Computed values

| formula | space group | system | theory | remark | result |
|---|---|---|---|---|---|
| CdSc4Te7 | P-3m1 | - | LDA | doubtful: the gap is so narrow that the bands may be inverted | electron effective mass 2.35 electron masses |
| SbPbBiO6 | P312 | - | MACE-MPA-0 (machine-learned potential) | - | bulk modulus 80 GPa |
| Cu2GaO4Sc | P-3m1 | - | PBEsol | - | computed band gap 1.0 eV |
| IrMn | C2/m | -0.75% biaxial strain in the (001) plane | PBEsol | - | density of states within about 0.4 eV of the Fermi level 0.933 states/eV per atom; largest spin moment on one atom 2.455 μB; energy relative to the unstrained cell 2.398 meV/atom; mean in-plane stress, positive in tension -3.662 GPa |